First-principles data

When an In dangling bond (backed by two P and one O) with added OH near the interface of Al2O3 on In-terminated InP(001) (0.4 Å into the InP from interface 1, the upper cation-terminated (001) face of InP against Al2O3) is calculated with r2SCAN (remark: one site in one model; includes a wider rearrangement of the stack; the site was built around H, so may be tight; a lower structure may be missing; the passivant also bonds to other atoms; not checked against measurements), the binding energy (positive if bound) relative to a free OH radical, Fermi level at the VBM of InP is 3.17 eV and the E_b relative to an isolated OH radical (positive if bound), E_F at midgap of InP is 3.67 eV. When a Ge dangling bond (backed by two Si and one Ge) with added OH near the interface of SiO2 on relaxed Si0.75Ge0.25(001) (0.9 Å into the Si0.75Ge0.25 from interface 1) is calculated with HISS (remark: one site in one model; the site was built around H, so may be tight; a lower structure may be missing; the passivant also bonds to other atoms; its rebonding leaves an atom further out short of a bond; not checked against measurements), the energy released on binding a free OH radical (positive if bound), charge +1 throughout is 3.86 eV. When a Si dangling bond (backed by one Ge, one O and one Si) with added OH near the interface of SiO2 on Si0.5Ge0.5(001) strained to Si (0.7 Å into the Si0.5Ge0.5 from interface 2) is calculated with HSE06 (remark: one site in one model; the site was built around H, so may be tight; a lower structure may be missing; not checked against measurements), the energy released on binding a free OH radical (positive if bound), charge 0 throughout is 4.37 eV, the binding energy (positive if bound) relative to a free OH radical, Fermi level at the VBM of Si0.5Ge0.5 is 4.26 eV, the E_b relative to an isolated OH radical (positive if bound), E_F at midgap of Si0.5Ge0.5 is 4.37 eV and the energy released on binding a free OH radical, E_F at the CBM of Si0.5Ge0.5 is 4.37 eV. We ran HSE06 on a near-interface C dangling bond (3 × Si back bonds) with OH added, SiO2 on polar 4H-SiC faces (0.9 Å into the 4H-SiC from interface 2, the C face, (000-1), of 4H-SiC against SiO2) (remark: one site in one model; the site was built around H, so may be tight; a lower structure may be missing; its depth differs with its charge; not checked against measurements) and found that its energy released on binding a free OH radical (positive if bound), charge 0 throughout is 2.67 eV, its binding energy (positive if bound) relative to a free OH radical (Fermi level at the VBM of 4H-SiC) is 2.67 eV, its binding energy (positive if bound) relative to a free OH radical (Fermi level at mid-gap of 4H-SiC) is 2.67 eV and its binding energy (positive if bound) relative to a free OH radical (Fermi level at the CBM of 4H-SiC) is 1.39 eV.